Simulation summary

PBE+D3(BJ) predicts that Sb2Se2Te (R3m, No. 160) (+2% biaxial strain in the (0001) plane, other dimensions held) (remark: doubtful: the gap is so narrow that the bands may be inverted) has a direction-averaged hole mass m_h (harmonic mean) of 0.166 m_e.
DFT (PBEsol) gives CaCO3 (Pnma, No. 62) (remark: doubtful) a direction-averaged hole mass m_h (harmonic mean) of 2.596 m_e.
r²SCAN+D3(BJ) predicts that Ag3Bi2SbS6 (P-3m1, No. 164) has a direction-averaged hole mass m_h (harmonic mean) of 0.287 m_e.
mBJ gives KCa4AsO3 (P-6m2, No. 187) (-3% biaxial strain in the (10-10) plane) (remark: doubtful) a direction-averaged hole mass m_h (harmonic mean) of 3.572 m_e.
DFT (PBE) predicts that matlockite (PbFCl) (P4/nmm, No. 129) (-1.5% biaxial strain in the (001) plane) (remark: doubtful) has a direction-averaged hole mass m_h (harmonic mean) of 0.966 m_e.
DFT (PBEsol) gives La2ScAlO6 (I4/m) (+1% biaxial strain in the (100) plane) a direction-averaged hole mass m_h (harmonic mean) of 1.002 m_e, an energy difference ΔE with respect to the unstrained lattice of 2.528 meV atom⁻¹ and an average of the two in-plane principal stresses (tension taken as positive) of 3.599 GPa.
DFT (PBE) gives HfTiO4 (P-42_1m, No. 113) (+1% uniaxial strain along [100]) a direction-averaged hole mass m_h (harmonic mean) of 2.613 m_e, an energy difference ΔE with respect to the unstrained lattice of 0.467 meV atom⁻¹ and a stress along the uniaxial loading direction (positive for tension) of 1.412 GPa.
DFT (PBEsol) gives Cd2Mg6S5Se3 (P3m1, No. 156) (+3% biaxial strain in the (0001) plane, other dimensions held) a direction-averaged hole mass m_h (harmonic mean) of 0.444 m_e, an energy difference ΔE with respect to the unstrained lattice of 15.78 meV atom⁻¹ and an average of the two in-plane principal stresses (tension taken as positive) of 3.368 GPa.
DFT (r2SCAN) predicts that Li3PS4 (I-42m, No. 121) has a direction-averaged hole mass m_h (harmonic mean) of 1.379 m_e.
PBE+D3 gives RbNa3O2 (P-3m1, No. 164) (on the lattice of RbAg3O2) (remark: doubtful: the gap is so narrow that the bands may be inverted) a direction-averaged hole mass m_h (harmonic mean) of 0.777 m_e.
Experiment gives TiO2 (anatase, I41/amd) at ambient pressure a hole mass of 0.8 m_e (298 K). GFN1-xTB (tight binding) predicts that rutile TiO2 (P42/mnm) (at 6 GPa) has a direction-averaged hole mass m_h (harmonic mean) of 0.827 m_e.
DFT-LDA predicts that ZrHfO4 (P-4m2, No. 115) (at 12 GPa) has a direction-averaged hole mass m_h (harmonic mean) of 1.127 m_e.
DFT-LDA predicts that Y2GeSiO7 (Cm, No. 8) (-1.5% uniaxial strain along [001]) (remark: doubtful) has a direction-averaged hole mass m_h (harmonic mean) of 2.460 m_e.
DFT (PBEsol) predicts that In3Al2Sb5 (I-4m2) (remark: doubtful: the gap is so narrow that the bands may be inverted) has a direction-averaged hole mass m_h (harmonic mean) of 0.053 m_e.
DFT-LDA predicts that Si2GeN4 (P2_1/m, No. 11) (+1% uniaxial strain along [100]) has a direction-averaged hole mass m_h (harmonic mean) of 1.145 m_e, an energy difference ΔE with respect to the unstrained lattice of 0.871 meV atom⁻¹ and a stress along the uniaxial loading direction (positive for tension) of 2.673 GPa.
DFT-LDA predicts that GaB2N3 (R32, No. 155) (remark: doubtful) has a direction-averaged hole mass m_h (harmonic mean) of 0.896 m_e.
WC gives rock-salt MgSe (Fm-3m) (remark: doubtful) a direction-averaged hole mass m_h (harmonic mean) of 0.341 m_e.
DFT (PBE) predicts that cubic BaTiO3 (Pm-3m, No. 221) (-4.5% biaxial strain in the (001) plane, other dimensions held) (remark: doubtful) has a direction-averaged hole mass m_h (harmonic mean) of 1.108 m_e.
GLLB-SC predicts that Mg3ZnCd2S3Se3 (Cm, No. 8) (-1.5% uniaxial strain along [010]) has a direction-averaged hole mass m_h (harmonic mean) of 0.519 m_e.
DFT (PBEsol) gives Sn3SiO8 (P2, No. 3) (+3% uniaxial strain along [100]) (remark: doubtful) a direction-averaged hole mass m_h (harmonic mean) of 2.172 m_e.
DFT (PBE) gives GeSiO4 (P321, No. 150) (-1.6% biaxial strain in the (0001) plane) a direction-averaged hole mass m_h (harmonic mean) of 2.194 m_e, an energy difference ΔE with respect to the unstrained lattice of 2.274 meV atom⁻¹ and an average of the two in-plane principal stresses (tension taken as positive) of -1.158 GPa.
WC gives zinc blende AlN a direction-averaged hole mass m_h (harmonic mean) of 0.643 m_e.
DFT (PBE) gives cubic perovskite LiTaO3 (remark: doubtful) a direction-averaged hole mass m_h (harmonic mean) of 1.682 m_e.
BLYP predicts that Cs3TiF7 (P4/mbm, No. 127) (+2.4% biaxial strain in the (001) plane) (remark: doubtful) has a direction-averaged hole mass m_h (harmonic mean) of 3.233 m_e.